Calculations on Ni3In (space group P63/mmc) (+4.5% biaxial (0001) strain at constant perpendicular cell length) with r²SCAN yield a mean density of states in a window of roughly ±0.2 eV centred on E_F of 0.855 states/eV per atom, a spin polarization around the Fermi energy of -48.77 % and a largest single-site spin moment (m_max) of 0.334 μ_B.
Calculations on LuRu2GaC (space group Cmcm) with vdW-DF2 yield a mean density of states in a window of roughly ±0.2 eV centred on E_F of 0.478 states/eV per atom.
Calculations on Hf3Te2 (space group I4/mmm) with HSE06+D3(BJ) yield a mean density of states in a window of roughly ±0.2 eV centred on E_F of 0.303 states/eV per atom.
Calculations on Si5C2Ge3 (space group R3m) with AM05 yield a mean density of states in a window of roughly ±0.2 eV centred on E_F of 0.128 states/eV per atom.
Calculations on Ba2TaPbO6 (space group P4/mmm) with HSE yield a mean density of states in a window of roughly ±0.2 eV centred on E_F of 0.067 states/eV per atom, a G_Hill of 68.80 GPa, a Young's modulus (Voigt–Reuss–Hill average) of 172.7 GPa, an elastic stiffness constant C11 of 272.7 GPa, an elastic stiffness constant C12 of 71.17 GPa and an elastic stiffness constant C13 of 49.53 GPa.
With HSE, we obtain for Y2IrCu3 (space group R-3m) (on the lattice of Y2IrNi3) a mean density of states in a window of roughly ±0.2 eV centred on E_F of 0.464 states/eV per atom.
With rMS-RPBEl, we obtain for HfSTe (space group P21/m) a mean density of states in a window of roughly ±0.2 eV centred on E_F of 0.085 states/eV per atom.
With GGA-PBEsol, we obtain for Eu2Co3RuSi4 (space group C222) (+3% uniaxial deformation along [010]) a mean density of states in a window of roughly ±0.2 eV centred on E_F of 1.169 states/eV per atom, a spin polarization around the Fermi energy of 63.09 %, a largest single-site spin moment (m_max) of 6.620 μ_B, a ΔE vs. the undeformed cell of 5.615 meV atom⁻¹ and a tension-positive uniaxial stress of 3.813 GPa.
Calculations on Cu3BS4 (space group I-42m) with HSE yield a mean density of states in a window of roughly ±0.2 eV centred on E_F of 0.510 states/eV per atom.
With r²SCAN, we obtain for Pd3CoPtNi5 (space group Pm) (+3% equibiaxial strain in (001)) a mean density of states in a window of roughly ±0.2 eV centred on E_F of 0.960 states/eV per atom, a spin polarization around the Fermi energy of -69.88 % and a largest single-site spin moment (m_max) of 2.017 μ_B.
With HSE, we obtain for Sr2Pt6Si (space group C2/m) (+3% uniaxial strain along [100], other dimensions held) a mean density of states in a window of roughly ±0.2 eV centred on E_F of 0.228 states/eV per atom, a ΔE vs. the undeformed cell of 10.73 meV atom⁻¹ and a tension-positive uniaxial stress of 5.852 GPa.
With r2SCAN+rVV10, we obtain for NiNb2Se6 (space group C2/m) a mean density of states in a window of roughly ±0.2 eV centred on E_F of 0.196 states/eV per atom.
Calculations on MoPd7 (space group I4/mmm) (-2.25% biaxial strain in the (100) plane) with OFR2 yield a mean density of states in a window of roughly ±0.2 eV centred on E_F of 0.911 states/eV per atom.
With mBEEF, we obtain for Co3Ni (space group P-6m2) a mean density of states in a window of roughly ±0.2 eV centred on E_F of 0.750 states/eV per atom, a Fermi velocity averaged over the Fermi surface of 3.740 10⁵ m/s, a spin polarization around the Fermi energy of -65.89 % and a largest single-site spin moment (m_max) of 1.796 μ_B.
With DFT-LDA, we obtain for Ag5In2Sn2 (space group P-3m1) (external pressure of 0.5 GPa) (remark: doubtful: the average over energy may be far from the value at the Fermi level itself, and can even change the other way) a mean density of states in a window of roughly ±0.2 eV centred on E_F of 0.284 states/eV per atom.
With r²SCAN, we obtain for AlB2 (space group P6/mmm) (-1% uniaxial deformation along [1-100]) a mean density of states in a window of roughly ±0.2 eV centred on E_F of 0.116 states/eV per atom, a ΔE vs. the undeformed cell of 1.613 meV atom⁻¹ and a tension-positive uniaxial stress of -6.203 GPa.
Calculations on TaSi2 (space group Cmcm) (on the lattice of ZrSi2) with r2SCAN+rVV10 yield a mean density of states in a window of roughly ±0.2 eV centred on E_F of 0.406 states/eV per atom.
With r2SCAN+SOC, we obtain for HgFeRh4Al2 (space group P4/mmm) a mean density of states in a window of roughly ±0.2 eV centred on E_F of 0.216 states/eV per atom, a largest single-site spin moment (m_max) of 3.410 μ_B and a maximum magnitude of the site-projected orbital moment of 0.048 μ_B.
With HSE, we obtain for HfTiZr4Sn4 (space group P4/m) (using the HfTiZr4Ga4 cell parameters) a mean density of states in a window of roughly ±0.2 eV centred on E_F of 0.554 states/eV per atom.
With DFT-LDA, we obtain for RuGe (space group C2/m) a mean density of states in a window of roughly ±0.2 eV centred on E_F of 0.714 states/eV per atom.
Experimentally, unstrained UPSe (ZrSiS type, P4/nmm) has an ordered moment of 1.4 μB (for U). With GGA-PBEsol, we obtain for UPSe (space group P4/nmm) (+1.6% uniaxial strain along [001]) a mean density of states in a window of roughly ±0.2 eV centred on E_F of 1.932 states/eV per atom, a spin polarization around the Fermi energy of 80.65 %, a largest single-site spin moment (m_max) of 1.839 μ_B, a ΔE vs. the undeformed cell of 1.199 meV atom⁻¹ and a tension-positive uniaxial stress of 1.241 GPa.
Calculations on La2Rh2PdSn3 (space group Amm2) (+2% equibiaxial strain in (001)) with GGA-PBEsol yield a mean density of states in a window of roughly ±0.2 eV centred on E_F of 0.715 states/eV per atom, a ΔE vs. the undeformed cell of 6.098 meV atom⁻¹ and an average in-plane normal stress (+ tensile, − compressive) of 1.994 GPa.
Calculations on SrRu2Pb2 (space group I4/mmm) (using the SrRu2Ge2 cell parameters) with WC yield a mean density of states in a window of roughly ±0.2 eV centred on E_F of 0.567 states/eV per atom.
Calculations on CoCuIn (space group I4mm) with BEEF-vdW yield a mean density of states in a window of roughly ±0.2 eV centred on E_F of 0.719 states/eV per atom, a Fermi velocity averaged over the Fermi surface of 2.898 10⁵ m/s, a G_Hill of 41.74 GPa, a Young's modulus (Voigt–Reuss–Hill average) of 112.0 GPa, an elastic stiffness constant C11 of 146.4 GPa and an elastic stiffness constant C12 of 102.4 GPa.
With MS1, we obtain for TiNiZn5 (space group P4/mmm) (+1.6% equibiaxial strain in (001)) a mean density of states in a window of roughly ±0.2 eV centred on E_F of 0.396 states/eV per atom.
Calculations on CaIrAl4Si2 (space group P4/mmm) with r²SCAN yield a mean density of states in a window of roughly ±0.2 eV centred on E_F of 0.184 states/eV per atom.
Calculations on CoPd2Zn (space group P4mm) (+1.5% biaxial (001) strain at constant perpendicular cell length) with MVS yield a mean density of states in a window of roughly ±0.2 eV centred on E_F of 0.667 states/eV per atom, a Fermi velocity averaged over the Fermi surface of 3.360 10⁵ m/s, a spin polarization around the Fermi energy of -50.75 % and a largest single-site spin moment (m_max) of 1.982 μ_B.
With WC, we obtain for YNiLi (space group Pmma) a mean density of states in a window of roughly ±0.2 eV centred on E_F of 0.764 states/eV per atom.
With GGA-PBEsol, we obtain for ordered Sb2S0.5Se2.5 (space group C2/m) a mean density of states in a window of roughly ±0.2 eV centred on E_F of 0.133 states/eV per atom.
With r²SCAN, we obtain for TaW7 (space group I4/mmm) a mean density of states in a window of roughly ±0.2 eV centred on E_F of 0.341 states/eV per atom, a G_Hill of 146.0 GPa, a Young's modulus (Voigt–Reuss–Hill average) of 377.8 GPa, an elastic stiffness constant C11 of 492.6 GPa, an elastic stiffness constant C12 of 227.6 GPa and an elastic stiffness constant C13 of 196.0 GPa.
With rMS-RPBEl, we obtain for Rb2TiF5 (space group P4/mmm) a mean density of states in a window of roughly ±0.2 eV centred on E_F of 0.277 states/eV per atom, a spin polarization around the Fermi energy of 100 % and a largest single-site spin moment (m_max) of 0.921 μ_B.
Calculations on SbAlPAs (space group I41md) with MS2 yield a mean density of states in a window of roughly ±0.2 eV centred on E_F of 0.319 states/eV per atom.